Calculated properties

At the RPBE//r2SCAN+rVV10 level, the etch step (*O)3Si(NH2) + HF(g) → (*O)2SiF(NH2) + *OH (HF breaking the Si-O back bond) on α-cristobalite SiO$_2$(101) surface with 4.9 NH$_2$ groups per nm² (cell area 1.63 nm²) (remark: r2SCAN+rVV10 missed its lab check on barriers; a higher saddle may lie on the way; the saddle covers only a later part of the step; the saddle covers only part of the step; the surface is metastable, as it has a lower form) shows a reverse barrier of 0.49 eV.